Calculated properties

formula, symmetry, system, method, lattice thermal conductivity within one 100 nm grain (a) [W/(m K)], lattice thermal conductivity within one 100 nm grain (b) [W/(m K)], lattice thermal conductivity within one 100 nm grain (c) [W/(m K)]
Sr2ZnN2, I4/mmm, T = 300 K, r2SCAN meta-GGA, 4.7, 4.7, 6.0